rhombohedral SnMn$_{2}$CaO$_{6}$ (R3), at 300 K | r2SCAN+U | frequency at 50% cumulative lattice thermal conductivity: 68 cm⁻¹ | frequency at 90% cumulative lattice thermal conductivity: 164 cm⁻¹
MgTe2O5 (Pbcn), at 600 K | r2SCAN meta-GGA | frequency at 50% cumulative lattice thermal conductivity: 44 cm⁻¹ | frequency at 90% cumulative lattice thermal conductivity: 224 cm⁻¹
trigonal Mo$_{2}$Te$_{3}$Se (P3m1), at 300 K | r2SCAN+rVV10 | frequency at 50% cumulative lattice thermal conductivity: 54 cm⁻¹ | frequency at 90% cumulative lattice thermal conductivity: 99 cm⁻¹
tetragonal ZrHfO$_{4}$ (I4$_{1}$md), at 300 K | r2SCAN meta-GGA | frequency at 50% cumulative lattice thermal conductivity: 72 cm⁻¹ | frequency at 90% cumulative lattice thermal conductivity: 228 cm⁻¹
Ca3Mn2O7 (Cmc21), at 600 K | r2SCAN+U | frequency at 50% cumulative lattice thermal conductivity: 77 cm⁻¹ | frequency at 90% cumulative lattice thermal conductivity: 365 cm⁻¹
orthorhombic Al$_{2}$EuS$_{4}$ (Cccm), at 300 K | r2SCAN meta-GGA | frequency at 50% cumulative lattice thermal conductivity: 91 cm⁻¹ | frequency at 90% cumulative lattice thermal conductivity: 265 cm⁻¹
rocksalt ZrN (Fm$\bar{3}$m), at 300 K | r2SCAN meta-GGA | frequency at 50% cumulative lattice thermal conductivity: 123 cm⁻¹ | frequency at 90% cumulative lattice thermal conductivity: 190 cm⁻¹
orthorhombic AlLaO$_{3}$ (Imma), at 600 K | r2SCAN meta-GGA | frequency at 50% cumulative lattice thermal conductivity: 238 cm⁻¹ | frequency at 90% cumulative lattice thermal conductivity: 498 cm⁻¹
monoclinic BaP$_{3}$ (C2/m), at 600 K | r2SCAN meta-GGA | frequency at 50% cumulative lattice thermal conductivity: 44 cm⁻¹ | frequency at 90% cumulative lattice thermal conductivity: 97 cm⁻¹
monoclinic Ba$_{2}$CsBr$_{5}$ (P2$_{1}$/c), at 300 K | r2SCAN+rVV10 | frequency at 50% cumulative lattice thermal conductivity: 20 cm⁻¹ | frequency at 90% cumulative lattice thermal conductivity: 69 cm⁻¹
cubic Al<sub>3</sub>NdO<sub>8</sub>Pb<sub>2</sub> (Pn-3m), at T = 300 K | r2SCAN meta-GGA | frequency at 50% cumulative lattice thermal conductivity: 64 cm⁻¹ | frequency at 90% cumulative lattice thermal conductivity: 489 cm⁻¹
orthorhombic TiCaN$_{2}$ (Pmmn), at 300 K | r2SCAN meta-GGA | frequency at 50% cumulative lattice thermal conductivity: 114 cm⁻¹ | frequency at 90% cumulative lattice thermal conductivity: 489 cm⁻¹
orthorhombic BeMgTe$_{2}$ (Pmn2$_{1}$), at 300 K | r2SCAN+rVV10 | frequency at 50% cumulative lattice thermal conductivity: 46 cm⁻¹ | frequency at 90% cumulative lattice thermal conductivity: 98 cm⁻¹
perovskite LuGaO3 (Pnma), at 600 K | r2SCAN meta-GGA | frequency at 50% cumulative lattice thermal conductivity: 64 cm⁻¹ | frequency at 90% cumulative lattice thermal conductivity: 284 cm⁻¹
tetragonal La$_{2}$CaTe$_{4}$ (I$\bar{4}$2d), at 600 K | r2SCAN+rVV10 | frequency at 50% cumulative lattice thermal conductivity: 38 cm⁻¹ | frequency at 90% cumulative lattice thermal conductivity: 108 cm⁻¹
triclinic NiVB$_{2}$O$_{6}$ (P$\bar{1}$), at 300 K | r2SCAN+U | frequency at 50% cumulative lattice thermal conductivity: 121 cm⁻¹ | frequency at 90% cumulative lattice thermal conductivity: 270 cm⁻¹
tetragonal NaCsS (P4/nmm), at 300 K | r2SCAN+rVV10 | frequency at 50% cumulative lattice thermal conductivity: 36 cm⁻¹ | frequency at 90% cumulative lattice thermal conductivity: 148 cm⁻¹
mariinskite (Cr$_{2}$BeO$_{4}$), at 300 K | r2SCAN+U | frequency at 50% cumulative lattice thermal conductivity: 108 cm⁻¹ | frequency at 90% cumulative lattice thermal conductivity: 226 cm⁻¹
tetragonal FePtSb<sub>2</sub>Zr<sub>2</sub> (I-42d), at T = 600 K | r2SCAN meta-GGA | frequency at 50% cumulative lattice thermal conductivity: 63 cm⁻¹ | frequency at 90% cumulative lattice thermal conductivity: 159 cm⁻¹
orthorhombic ZnCaSrSbP (Cmc2$_{1}$), at 600 K | r2SCAN+rVV10 | frequency at 50% cumulative lattice thermal conductivity: 38 cm⁻¹ | frequency at 90% cumulative lattice thermal conductivity: 130 cm⁻¹
scottyite (Cu$_{2}$BaSi$_{2}$O$_{7}$), at 300 K | r2SCAN meta-GGA | frequency at 50% cumulative lattice thermal conductivity: 55 cm⁻¹ | frequency at 90% cumulative lattice thermal conductivity: 257 cm⁻¹
cubic Fe$_{13}$Ge$_{3}$ (Pm$\bar{3}$m), at 300 K | r2SCAN meta-GGA | frequency at 50% cumulative lattice thermal conductivity: 87 cm⁻¹ | frequency at 90% cumulative lattice thermal conductivity: 228 cm⁻¹
orthorhombic Rh$_{2}$CaO$_{4}$ (Pnma), at 300 K | r2SCAN meta-GGA | frequency at 50% cumulative lattice thermal conductivity: 101 cm⁻¹ | frequency at 90% cumulative lattice thermal conductivity: 209 cm⁻¹
AgCu(SeO4)2 (P-1), at 300 K | r2SCAN meta-GGA | frequency at 50% cumulative lattice thermal conductivity: 51 cm⁻¹ | frequency at 90% cumulative lattice thermal conductivity: 164 cm⁻¹